First-principles data

1. CoPt2NiAl4 (Amm2), Cu substituting for Pt (site 2 of 2), under +1.5% of biaxial strain in the (001) plane (on the ordered crystal's own axes), 25% Cu: DFT-r2SCAN mean density of states in a window of roughly ±0.4 eV centred on E<sub>F</sub> 0.326 states/eV per atom, spin polarization P close to the Fermi level -9.76 %, net μ<sub>spin</sub> per cell 2.734 μB, largest atomic spin magnetic moment 1.304 μB
2. TaNbC2 (P-6m2), O substituting for C (next to 3 Nb and 2 Ta), 12.5% O: DFT-PBE mean density of states in a window of roughly ±0.4 eV centred on E<sub>F</sub> 0.471 states/eV per atom